formula  symmetry  case  method  remark  result  experimental value
pyrite PdSe2  -  Cu_Pd defect, 1 of 8 replaced  GGA-PBEsol  -  a-axis length 6.140 Å; doped-site bond distance d_avg, averaged over the 6 nearest neighbours 2.549 Å; change in average atomic volume -0.627 %  -
(100) KRbS3 surface  Cmc2_1  11.0 Å thin film  r²SCAN  -  E_vac − E_CBM 3.04 eV  -
CuBaP  P6_3/mmc  V_Cu^{0} defect, 24-atom cell, μi = μi(pure element)  RPBE  doubtful: it includes the strain energy of another functional's geometry  E_form 0.61 eV  -
AgNa3O  R-3m  Hg_Ag defect, 1 of 7 replaced  GGA-PBEsol  -  a-axis length 6.506 Å; length of lattice vector c 7.987 Å; doped-site bond distance d_avg, averaged over the 12 nearest neighbours 3.334 Å; change in average atomic volume 0.434 %  -
Fe3CoPtNi  P3m1  (11-20) surface, 4.0 Å film  EAM (force field)  -  surface formation energy 2.17 J/m2  -
(110) face-centered cubic Co surface  -  7.5 Å thin film  DFT-LDA  doubtful: it includes the strain energy of another functional's geometry  surface formation energy 3.02 J/m2  Co (Fm-3m): mean surface energy 2.282 J/m² (high temperature, near melting point)
SnCu3  Pmmn  -  revPBE  doubtful: it includes the strain energy of another functional's geometry  formation energy 0.02 eV per atom  formation enthalpy -32.8 kJ/mol (orthorhombic Cu3Ti type)
(100) WTiO5 surface  Pmn2_1  7.6 Å thin film  GGA-PBEsol  -  VBM depth below vacuum 7.00 eV  -
GaIn5Se6  Cm  two-dimensional crystal, 2L  PBE+D3(BJ)  -  average nearest-neighbour interatomic distance 2.612 Å; thickness between the outermost atoms 13.76 Å; mean interlayer spacing ⟨d⟩ 8.282 Å  -
Li2ClBr  R-3m  Cl_Br^{0} defect, cell size N_atoms = 28  GGA-PBE  -  calculated largest energy gap near the Fermi level 5.102 eV; calculated HOMO-LUMO gap 5.102 eV  -
(001) Rh surface  -  3.8 Å thin film  GGA-PBE  doubtful: it includes the strain energy of another functional's geometry  surface formation energy 2.39 J/m2  -
PtZnGa2Al2  R3m  (010) surface, 6.3 Å film  PW91  -  calculated Eg 0.00 eV  -
(100) MnP-type NiSi surface  Pnma  5.1 Å thin film  GGA-PBE  -  average DOS within approximately ±0.2 eV of the Fermi level 0.735 states/eV per atom  -
Zr3Hf2Si2N3  Immm  -  PET-MAD-S 1.6 (machine-learned potential)  -  maximum phonon frequency at Γ (simulation cell) 494.1 cm⁻¹  -
Sn6AgCuAu4  P3m1  -  MACE-MPA-0 (machine-learned potential)  -  bulk elastic modulus 66 GPa  -
NiCoGeSi  P2_1/m  -  SevenNet-l3i5 (machine-learned potential)  -  polycrystalline shear modulus in the Voigt-Reuss-Hill approximation 43.37 GPa; Young's modulus E in the Hill approximation 119.8 GPa  -